We ran r2SCAN on AgPtPS2 (space group Cmc21) and found that its maximum longitudinal piezoelectric stress coefficient is 0.37 C m⁻², its absolute value of the hydrostatic piezoelectric modulus dh is 0.2 pC/N, its largest squared thickness coupling factor is 0.4 % and its thin-film piezo coefficient e31f (max.) is 0.69 C m⁻².